| crystal | symmetry | method | remark | ΔH_mix relative to Cu4TiTe4 (I-42m) and Ag4TiTe4 (I-42m) [meV/atom] |
|---|---|---|---|---|
| Cu2Ag2TiTe4 | C2, #5 | SCAN | doubtful: it includes the strain energy of another functional's geometry | 1.227 |